First-principles data

r2SCAN run on VCo3 (space group R-3m, #166), (0001) face, 19.9 Å film (remark: doubtful) finished: work function = 5.00 eV
LDA run on NiSnBi (space group R-3m, #166), (11-20) face, 4.2 Å film (remark: doubtful) finished: work function = 4.37 eV